Calculated properties

Crystal & Symmetry & System & Theory & Remark & Result \\
\hline
aqueous-phase reaction in which the HO$_2$⁻ anion oxidizes the Si-H bond of a Si(SiH$_3$)$_3$-H cluster used to model silicon & - & 1 further explicit water, etchant at 1 mol/L, multistep oxidation & ωB97M-V/C-PCM//B3LYP-D4 & this method missed its lab check; the change with temperature is unreliable; probably too high, as this functional overestimates saddles with a long O-O bond; with so few waters the barrier may be far off & log10 of the Eyring rate per bond in s⁻¹ (80 °C, 1 mol/L of etchant) 1.3 \\
HfZrO$_4$ (HZO) & Pc, No. 7 & N–Y defect pair ($\mathrm{N_{O}}$–$\mathrm{Y_{Hf}}$), polar orthorhombic phase, Hf and Zr in alternate (001) planes, charge +3, spin 1/2, on the O site with 2 Hf and 1 Zr at a mean 2.11 Å, about C1 symmetry, nucleus: Y with 7 O at 2.09 to 2.77 Å and 1 N at 2.34 Å, part of the defect, 2.34 Å from the atom with the most spin & HSE06 hybrid DFT & - & net spin on the atom (in its Voronoi cell) 0.020 electrons; net s spin on the atom (in its PAW sphere) 0.001 electrons; net p spin on the atom (in its PAW sphere) 0.013 electrons; net d spin on the atom (in its PAW sphere) 0.021 electrons; net f spin on the atom (in its PAW sphere) 0.005 electrons \\
vacant O site in amorphous Al–Sn–Zn oxide (Al:Sn:Zn = 1:2:4) & - & - & DD-PBE0 & a learned potential made the glass; not checked against measurements & standard deviation over sites of the transition level (+2/0) 0.33 eV; standard deviation over sites of the transition level (+2/0, after any downhill hop at each charge) 0.27 eV; standard deviation over sites of the transition level (+2/0, with both charges kept at one site) 0.33 eV \\
Pt interstitial in a-Ru$_{80}$P$_{20}$ & - & relaxed from the largest voids, mean over sites & r2SCAN meta-GGA & this method missed its lab check; a learned potential made the glass; single hops understate the barrier to diffusion & barrier of the easiest single hop 1.28 eV \\